DFT results

| Compound | Space group | System | Functional | Result |
|---|---|---|---|---|
| AlBP2 | Cm | (010) surface, 8.3 Å film | DFT-PBE | WF 4.9 eV |
| MgH$_4$ZnO$_4$ | P2/m | isolated sheet, 1 layer | DFT (LDA) | electron affinity 1.0 eV |